Computed values

Calculations on MgHfAu2 (Fm-3m, cubic) (at the lattice parameters of MgHfPd2) with SevenNet-0 (machine-learned potential) (remark: without LO-TO splitting) yield a highest phonon wavenumber at q = 0 (without LO–TO splitting) of 228 1/cm.